Calculated properties

r2SCAN+rVV10 run on substrate-free Hf0.5Zr0.5O2 film with a thickness of 4 cation layers, cut parallel to the (001) plane of the polar Pca21 crystal, P along c, Hf and Zr ordered on alternate planes, 1×2 in-plane supercell, transfer of 1 O²⁻ per 53 Å² from the negative side to the positive side (remark: not checked against measurements; it may have no barrier to the lower form; only metastable) finished: mean cation Bader charge in cation layer 1 (counted from the polarization's positive face) = 2.58 e, mean cation Bader charge in cation layer 2 (counted from the polarization's positive face) = 2.65 e, mean cation Bader charge in cation layer 3 (counted from the polarization's positive face) = 2.66 e, mean cation Bader charge in cation layer 4 (counted from the polarization's positive face) = 2.59 e
B3LYP-D4/C-PCM run on Si(NH2)2(OH)-NH2 (silicon nitride cluster model) + HF in water at the first intermediate of Si-N cleavage, 3 further explicit waters, etchant at 1 mol/L, associative path; at this point: adduct finished: Si-N distance (bond to the leaving group) = 1.749 Å, Si-F distance (new bond) = 1.717 Å, angle between the new bond and the bond to the leaving group = 92 degrees
transition-state theory with Eckart tunneling on ωB97M-V//ωB97X-D3(BJ) run on gas-phase abstraction Ir(EtCp)(chd) + CH3 → Ir(cyclo[C(CH2CH2)CHCHCHCH])(chd) + CH4, chd: 1,3-cyclohexadiene (remark: not checked against measurements) finished: log10 of the rate constant in cm³ molecule⁻¹ s⁻¹ (100 °C, high-pressure limit) = -20.5, log10 of the rate constant in cm³ molecule⁻¹ s⁻¹ (200 °C, high-pressure limit) = -19.2, log10 of the rate constant in cm³ molecule⁻¹ s⁻¹ (300 °C, high-pressure limit) = -18.3, log10 of the rate constant in cm³ molecule⁻¹ s⁻¹ (400 °C, high-pressure limit) = -17.5
r2SCAN+rVV10 run on Al(NMe2)3 adsorbed on amorphous SiO2 with 4.1 OH per nm², molecular adsorbate, areal density 0.69 nm⁻² (remark: one small patch, and a learned potential made the glass; the surface is metastable, as it has a lower form; at best metastable, as a reacted form is lower in r2SCAN+rVV10) finished: net Bader charge on the adsorbate = 0.20 e, vacuum level shift on adsorption = -0.70 eV
HSE06 on r2SCAN geometries run on In-Ga-Zn oxide (amorphous, 10:1:1 metal atomic ratio), O atom (bonded to 4 In at 2.15 to 2.23 Å), quenched structure 1, no defects (remark: such values missed their lab check; a learned potential made the glass; the sign means little, as η is near 1) finished: quadrupole coupling C_Q of ¹⁷O = -1.93 MHz
PBEsol on HSE06 geometries run on c-Si, Ga-Ga pair (Ga_Si–Ga_Si), charge -1, spin 1/2, about D3d symmetry, nucleus: Si with 3 Si at 2.34 to 2.36 Å and 1 Ga at 2.38 Å, 2.38 Å from the atom with the most spin, mean of 6 alike (remark: the isotropic part lacks core polarization) finished: isotropic ²⁹Si hyperfine coupling a = -4.35 MHz, axial ²⁹Si hyperfine coupling b (A∥ = a + 2b) = -2.84 MHz
r2SCAN with semicore states run on amorphous InGaO_x (In/Ga = 1/1), O atom (bonded to 1 In and 2 Ga at 1.81 to 2.12 Å) (the lower in coupling of 2 such), quenched structure 4, no defects (remark: such values missed their lab check; a learned potential made the glass) finished: quadrupole coupling C_Q of ¹⁷O = 4.06 MHz
r2SCAN run on Al [Fm-3m, No. 225], substitutional Re on the Al site at the maximum of the generalized stacking fault energy (GSFE) curve for 1/6[11-2] slip on the (111) plane (remark: not checked against measurements; the reference site may not be converged) finished: segregation energy (on the site nearest the fault plane, negative if bound) = 0.188 eV, segregation energy (on the lowest site near the fault, negative if bound) = -0.051 eV, change in the fault energy per 1% of sites (estimated for a dilute random solution) = 10.1 mJ/m²
r2SCAN run on tetragonal (P42/nmc) HfO2 with Gd on 6.25% of the cation sites and compensating vacancies on 1.56% of the O sites, clamped to the polar phase's (001) plane at +3% biaxial strain, in its own lowest orientation, one quasi-random Hf30Gd2O63 cell (remark: the same calculation in r2SCAN+rVV10 missed its lab check; the tetragonal cell is distorted, and is tetragonal only on average) finished: mean static permittivity (at fixed strain) = 25.9, static permittivity normal to the film (at fixed strain, with its fourfold axis in the film's plane) = 27.7, lowest principal static permittivity (at fixed strain) = 17.5, middle principal static permittivity (at fixed strain) = 27.2, highest principal static permittivity (at fixed strain) = 33.1
r2SCAN+rVV10//rev-vdW-DF2 run on dissociation of adsorbed NH2 into adsorbed NH and an adsorbed H atom on Al-terminated γ-TiAl(110) (remark: the same calculation in rev-vdW-DF2 missed its lab check; the slab's lower magnetic state isn't used) finished: activation barrier from the adsorbed reactant = 0.99 eV
r2SCAN+rVV10 run on Ru(0001), with a quarter layer of O in hcp hollows (2×2), surface Ru atom (bonded to 9 Ru, and to Cl of the adsorbate; 1.2 Å below the adsorbate-free surface's top heavy atom; one of 3 alike) beside intact adsorbed Si2Cl6, coverage 0.99 per nm² (remark: at best metastable, as a reacted form is lower) finished: shortest bond length Ru-Ru = 2.57 Å, longest bond length Ru-Ru = 2.73 Å, bond length Ru-Cl (to the adsorbate) = 2.42 Å
r2SCAN+rVV10 run on magnesium-doped HfO2 in the polar Pca2_1 phase, Mg on 6.25% of cation sites with compensating V_O on 3.12% of O sites, zero external stress, single Hf30Mg2O62 SQS cell, concerted ferroelectric switching by O migration across the cation layers via Pbcm finished: mean travel of the anions relative to the cations = 0.737 Å, effective charge of an anion over its travel = -2.01 e
HSE06 run on β-Ga2O3, N-vacancy pair (N_O–V_O), charge +2, spin 1/2, on the O site with 4 Ga at a mean 2.01 Å and the O site with 3 Ga at a mean 1.87 Å, about C1 symmetry, nucleus: Ga with 3 O at 1.84 to 1.87 Å and 1 N at 1.89 Å, 1.89 Å from the atom with the most spin (remark: the isotropic part lacks core polarization) finished: principal ⁶⁹Ga hyperfine value (smallest in size) = -115 MHz, principal ⁶⁹Ga hyperfine value (middle in size) = -123 MHz, principal ⁶⁹Ga hyperfine value (largest in size) = -125 MHz
PBEsol run on wurtzite GaN alloyed with Ca and Hf at 16.7% and 16.7% of the cation sites, respectively, (0001) film, biaxial strain ε = +2%, one quasi-random cation arrangement in a Ga32Ca8Hf8N48 cell (remark: not checked against measurements) finished: static permittivity perpendicular to c (at fixed strain) = 12.30, static permittivity along c (at fixed strain) = 15.45
r2SCAN run on AlOs [Pm-3m, No. 221], H hopping between interstitial positions (remark: not checked against measurements) finished: migration barrier for diffusion in three dimensions (without zero-point energy) = 0.24 eV, migration barrier for diffusion in three dimensions (with zero-point energy) = 0.19 eV
HSE06 + Boltzmann transport with a constant relaxation time run on Hg2Rb [Imma, No. 74], relaxed using the r2SCAN functional, a the shortest axis and c the longest (remark: the same calculation in r2SCAN missed its lab check on Hall coefficients for a constant mean free path) finished: ordinary weak-field Hall coefficient at 295 K (negative if electron-like) (field along a) = -5.38 ×10⁻¹⁰ m³/C, ordinary weak-field Hall coefficient at 295 K (negative if electron-like) (field along b) = -4.08 ×10⁻¹⁰ m³/C, ordinary weak-field Hall coefficient at 295 K (negative if electron-like) (field along c) = -2.61 ×10⁻¹⁰ m³/C, ordinary weak-field Hall coefficient at 295 K (negative if electron-like) (averaged over directions) = -4.02 ×10⁻¹⁰ m³/C